Crystal, Space group, Functional, Largest atomic moment [μB], Magnetisation [T], Lead of parallel spins over the best other order [meV per magnetic atom]
BaY2NiO5, Immm, r2SCAN, 1.54, 0.00, -87